DFT results

r2SCAN on r2SCAN+rVV10 geometries predicts that a Cl atom (bonded to Al; one of 3 alike) of intact adsorbed AlCl3 on bare alpha-quartz SiO$_{2}$ (0001) with a siloxane (Si–O–Si) bridged termination (coverage 0.70 × 10¹⁴ cm⁻²) has a net Bader charge of the chlorine atom in the ground state of -0.79 e, a Q$_{Bader}$ of Cl (final state, incl. core-hole charge) of 0.04 e, an extra electrons in the adsorbate's Bader volumes with the core hole relative to the ground state (overestimate of charge transfer) of 0.07 and a max–min spread in initial-state Cl 2p3/2 chemical shifts among like atoms of 0.10 eV.
r2SCAN on HSE06 geometries predicts that a Lu–Ta defect pair (LuHf–TaHf) in monoclinic hafnium oxide [P2$_{1}$/c, monoclinic] (charge +1, spin 1/2, about C1 symmetry, nucleus: Hf with 7 O at 2.06 to 2.18 Å, 2.16 Å from the atom with the most spin) (remark: the isotropic part lacks core polarization) has an isotropic hyperfine coupling constant of ¹⁷⁷Hf of -15.8 MHz and a ¹⁷⁷Hf dipolar HFC A$_{dip}$ (A∥ = A$_{iso}$ + 2A_dip) of -0.54 MHz.